Computed values

r2SCAN+rVV10 gives CrBiCl6 (C2, monoclinic) a max. atomic spin moment m_s of 2.804 Bohr magnetons. PBEsol gives ZrAl3-type InPd3 (biaxial ε_∥ = +0.5%, (001) plane) a V/N of 15.7 Å³/atom. PBEsol gives Sn2Cu3Co3 (Pm, monoclinic) a V/N of 12.8 Å³/atom. GFN1-xTB (tight binding) predicts that MoPtS4 (C2/m, monoclinic) (remark: doubtful: it relaxed to a cell whose proportions differ from the given one's by over 8%) has an average DOS within approximately ±0.2 eV of the Fermi level of 0.657 states/eV per atom.